DFT results

HSE06 gives a neutral S-on-Te antisite in Zn3S2Te (Imm2) (30-atom cell) a mean outward shift of the defect site's first shell of neighbours of -0.214 Å and a largest shift of a host atom of 0.222 Å.

r²SCAN gives a neutral In-on-As antisite defect (site 3 of 5) in trigonal In4Ga4P3As5 (P3m1) (48-atom supercell) a mean outward shift of the defect site's first shell of neighbours of 0.114 Å and a largest shift of a host atom of 0.250 Å.

r²SCAN predicts that a (101)-oriented surface of tetragonal Ca-Co-Sn compound CaCo2Sn2 (I4/mmm) (3.9 Å thick film) has a magnetic moment of 0.64 μB per atom.

r2SCAN+rVV10 predicts that a neutral vacancy on the Se sublattice (next to 3 Ge) in triclinic Ge2SbSe3 (P-1) (36-atom supercell, referenced to the pure elements) has a formation energy of 1.66 eV.

PBEsol predicts that a (110) film of Sr3Zn2Sn4 (about 9 Å thick (on the ordered crystal's own axes), with Pb for the outermost Sn) has a work function of 3.20 eV.

LAK gives tetragonal rubidium sodium selenide RbNaSe (P4/nmm) a hole mass (harmonic mean over directions) of 1.310 m_e.

HSE06 gives hexagonal Ta-Ni-Ga compound TaNiGa (P-62m) a computed band gap of 0.00 eV.

r²SCAN gives Nb substituting for Co in L12 TaCo3 (Pm-3m) (1 in 24) (remark: doubtful: it includes the strain energy of another functional's geometry) a substitution energy of 1.27 eV.

r²SCAN predicts that Cd replacing In (site 2 of 4) in monoclinic In4AlPSb4 (Cm) (site fraction 1/12) has a lattice constant a of 14.81 Å, a lattice constant b of 4.475 Å, a lattice constant c of 10.96 Å, a mean distance from the doped site to its 4 nearest neighbours of 2.728 Å and a change in volume per atom of -0.294 %.

r²SCAN gives hexagonal Co-Ni-Cu compound Co3Ni3Cu (P6_3/m) a lattice constant a of 6.568 Å and a lattice constant c of 4.031 Å.

vdW-DF-C09 predicts that a neutral Zn-on-Al antisite defect in rhombohedral La-Pd-Zn-Al compound LaPd4ZnAl2 (R-3m) (32-atom supercell, referenced to the pure elements) (remark: doubtful: it includes the strain energy of another functional's geometry) has a formation energy of 0.70 eV.

HSE06 gives a (001)-oriented surface of monoclinic Sc-Au-Ga compound Sc3Au2Ga4 (C2/m) (14.6 Å thick film) a computed band gap of 0.00 eV.

PBEsol+SOC predicts that a (10-10)-oriented surface of hexagonal AmCl3 (americium(III) chloride) (P6_3/m) (12.7 Å thick film) has a largest spin moment on one atom of 5.654 μB and a largest orbital moment on one atom, in size of 1.848 μB.

PBEsol gives the (001) surface of GeSi4 (I41/amd) (13.7 Å film, hydrogen-capped) an ionization energy of 4.81 eV.

PBEsol+DMFT predicts that Nb replacing Fe in Heusler Co2FeSi (site fraction 1/8) has a largest lasting moment of a d shell in the paramagnet of 2.521 μB and a largest instantaneous moment of a d shell of 2.724 μB.

PBEsol predicts that a sheet of WReSe3S (remark: doubtful) has a work function of 4.08 eV.

r²SCAN predicts that Ti replacing Sc in tetragonal Sc-Cu-Ga compound ScCuGa2 (P4/mmm) (site fraction 1/8) has a substitution energy of 0.18 eV.

r²SCAN gives monoclinic W2Mo3S9Se (Cm) (remark: doubtful) an electron effective mass of 0.67 electron masses.

HSE06+D3(BJ) gives a 2D form of monoclinic hafnium tantalum selenide HfTa2Se6 (C2/m) (2-layer-thick film) a density of states within about 0.2 eV of the Fermi level of 0.416 states/eV per atom.

HSE06 gives a (110)-oriented surface of half-Heusler ZrNiBi (8.8 Å thick film) a work function of 4.09 eV.

HSE06 predicts that a (11-20)-oriented surface of rhombohedral BaLaNO (R3m) (7.5 Å thick film) has a computed smallest direct gap of 1.712 eV.

AM05 gives a neutral vacancy on the Zr sublattice in tetragonal Zr-Ni-Al compound Zr2NiAl8 (P4/mmm) (33-atom supercell, referenced to the pure elements) (remark: doubtful: it includes the strain energy of another functional's geometry) a formation energy of 2.15 eV.

r2SCAN+SOC gives TaNbPdS6 (Cm) (remark: doubtful: it includes the strain energy of another functional's geometry) an energy of mixing from Ta2PdS6 and Nb2PdS6 in the C2/m structure of 0.096 meV/atom.

PET-MAD-S 1.6 (machine-learned potential) gives a neutral La vacancy (12-fold site) in La2Pt3Zn2 (P21/m) (28-atom cell, from the pure elements) a formation energy of 3.67 eV.